KAg2SbSe4 (I-42m) was studied in rev-vdW-DF2, where its volume equals 28.4 Å³ per atom.
Within r2SCAN, Mg2PbGeP4 (I-4) (lattice parameters set to Mg2PbGeAs4 values) is found to have a mean distance to the nearest neighbour of 2.500 Å and a mean distance from the P site to its 4 nearest neighbours of 2.600 Å.
MoVC (Cmmm) was studied in HSE06, where its density of states within about 0.2 eV of the Fermi level equals 0.537 states/eV per atom.
K2NaIBr2 (Immm) was studied in vdW-DF, where its hole mass (harmonic mean over directions) equals 1.415 m_e, its shear modulus (Hill average) equals 8.91 GPa, its Young's modulus (Hill average) equals 22.75 GPa, its highest zone-centre vibration of the computed cell equals 145.3 cm⁻¹, its energy of mixing from K2NaI3 and K2NaBr3 in the Immm structure equals 7.146 meV/atom and its Poisson's ratio (Hill average) equals 0.277.